First-principles data

compound & space group & case & functional & remark & electron effective mass m* [m_0] & experimental value \\
\hline
tetragonal SiS2 & I-42d & at 1.5 GPa & r2SCAN meta-GGA & - & 0.47 & - \\
C5H4N2O3Se2 & P-1 & - & rVV10 & - & 3.03 & - \\
C6H8B2O4 & P-1 & under biaxial strain of +2.4% in the (010) plane, other dimensions fixed & mTASK & - & 2.22 & - \\
lanthanum tribromide (LaBr3) & R-3 & lattice fixed to that of YBr3 & r²SCAN+D3(BJ) & - & 1.88 & - \\
SrAgAsS4 & I-4 & - & r2SCAN meta-GGA & - & 3.69 & - \\
LiAg2PCl6 & R3 & - & DFT (PBEsol) & doubtful & 1.65 & - \\
C12H36Cl12O6S6Tc3 & P-1 & at a pressure of 3 GPa & BEEF-vdW & doubtful & 4.87 & - \\
SnGaSiN3 & Cc & - & DFT (PBEsol) & - & 0.38 & - \\
Pb2CaB2Se6 & C2/m & - & r2SCAN meta-GGA & - & 0.31 & - \\
C3H6S & P2_1/c & at a pressure of 3 GPa & HSE06+D3(BJ) & - & 2.33 & - \\
wadsleyite (dimagnesium silicate) & Imma & - & DFT (PBEsol) & - & 0.39 & - \\
YLuSi2O7 & C2 & - & r2SCAN meta-GGA & - & 0.51 & - \\
Mg2CdHgTe4 & I-4 & biaxially strained by -3% in the (001) plane & TASK & - & 0.26 & - \\
AgC6F5 & Cmcm & - & HSE06+D3 & - & 1.47 & - \\
KAg2PCl6 & R3 & +2% biaxial strain in the (0001) plane & r2SCAN meta-GGA & doubtful & 2.06 & - \\
Al3PO7 & R3m & - & rSCAN & - & 0.44 & - \\
TeAsBr & P3m1 & - & r²SCAN+rVV10 & - & 0.24 & - \\
Ge2SSe & Pmn2_1 & biaxially strained by +0.8% in the (010) plane & MS2 & doubtful & 0.60 & - \\
K2CdSnI6 & R3 & +2% biaxial strain in the (0001) plane, other dimensions held & HSE06 hybrid DFT & - & 0.36 & - \\
C6H6N2OSe2 & P2_1 & - & DFT-LDA & doubtful & 4.72 & - \\
Y2Se3 & R-3 & - & GLLB-SC & - & 0.82 & - \\
krypton (Kr) & Fm-3m & - & HSE06+D3 & - & 0.52 & Kr (solid, Fm-3m): electron mass = 0.5 m_e (from Wannier series of methyl iodide impurity, impurity absorption spectra) \\
Al3GaP4S12Se4 & P1 & biaxially strained by +1% in the (001) plane & DFT (PBEsol) & - & 0.75 & - \\
tricarbon disulfide (C3S2) & Cmce & - & r²SCAN+D3(BJ) & - & 1.36 & - \\
AgAlGeO4 & I-4 & -2.4% biaxial strain in the (001) plane & HLE17 & - & 0.67 & - \\
Ag4Ge2S4TeSe & Cm & +2% biaxial strain in the (001) plane & DFT (PBEsol) & doubtful: the gap is so narrow that the bands may be inverted & 0.07 & - \\
SrPb2SnTe3S & Pm & under uniaxial strain of +1% in the [100] direction & LAK & - & 0.32 & - \\
PbZrTi2O7 & P21/m & - & DFT (PBEsol) & - & 3.59 & - \\
Ba3As2S8 & P-3m1 & under biaxial strain of +1.5% in the (0001) plane, other dimensions fixed & mBJ & - & 0.51 & - \\
TlHF2 & R-3m & - & r2SCAN meta-GGA & - & 0.58 & - \\
C2Cl3N & P21/c & at 1.5 GPa & r²SCAN+D3(BJ)-ATM & - & 1.46 & - \\
AlGaO3 & C2/c & -1.6% biaxial strain in the (001) plane & SOGGA & - & 0.33 & - \\